Simulation summary

Formula & Case & Method & Remark & Thermodynamic threshold energy at 0 K [eV] \\
\hline
gas-phase dissociative attachment (e + RhCl(PF3) → PF3⁻ + RhCl) & - & ωB97M-V//ωB97X-D3(BJ) & not checked against measurements; a ground state's spin is unsure & 2.00 \\
the gas-phase dissociative electron attachment e⁻ + SeMe(SH) → Se(SH)⁻ + CH3 & - & PBE0-D3(BJ)//ωB97X-D3(BJ) & not checked against measurements & 0.48 \\
gas-phase dissociative ionization e⁻ + Ni(C2Me2)(CO)2 → Ni(CO)2⁺ + MeC≡CMe + 2 e⁻ & C2Me2: 2-butyne & r²SCAN-D4//ωB97X-D3(BJ) & not checked against measurements & 10.15 \\
gas-phase electron-impact dissociative ionization e + ZrOI → ZrO⁺ + I + 2e & - & CCSD(T)//ωB97X-D3(BJ) & not checked against measurements; some of this molecule's thresholds have a large triples correction & 10.15 \\